Relaxed structures from a DFT study of the gas-phase ligand exchange NbHF4 + AlH3 → NbH2F3 + AlH2F

They can include metastable forms and fragments. Learned potentials proposed many of the starting structures.

The products' complex (1 Al, 4 F, 4 H and 1 Nb atoms, singlet), relaxed in ωB97X-D3(BJ):
10
pbc="F F F"
Nb 1.068 0.272 0.628
F 2.172 -1.09 1.249
F 1.812 1.886 1.06
F -0.068 -1.411 -0.028
F -1.265 -0.512 -2.413
H -0.336 0.477 1.61
Al -1.368 -0.453 -0.763
H -0.461 0.908 -0.241
H 1.189 0.499 -1.075
H -2.743 -0.575 -0.026

The reactants' complex (1 Al, 4 F, 4 H and 1 Nb atoms, singlet), relaxed in ωB97X-D3(BJ):
10
pbc="F F F"
Nb -1.132 -0.113 0.274
F -1.245 1.283 -0.946
F -2.27 -1.233 -0.652
F -1.927 0.814 1.658
F -0.425 -1.45 1.353
H 0.252 -0.702 -0.922
Al 1.635 0.163 -0.394
H 1.982 1.286 -1.441
H 0.506 0.774 0.743
H 2.625 -0.823 0.329
